Calculated properties

rev-vdW-DF2 gives Mo3Te8W in Pmm2 (uniaxial strain ε = +1% along [001]) a mean atomic volume of 25.5 Å3/atom.
PBEsol gives InN3ScY in P3m1 ((11-20)-plane biaxial strain: -1.6%) an a of 3.286 Å, a c of 7.807 Å, a density of 6.530 g cm⁻³, a mean nearest-neighbour distance of 2.266 Å, a shortest In–neighbor distance in the first coordination shell of 2.282 Å and a longest In bond length in the first coordination shell of 2.350 Å.
optB88-vdW gives AsIn2P in Ima2 a mean atomic volume of 28.3 Å3/atom.
PBE gives Al2Mo in I41/amd (under 4 GPa) a calculated E_gap of 0.00 eV. Experimentally, Al2Mo (phase not stated) at ambient pressure has a band gap of 0 eV (metallic, no gap).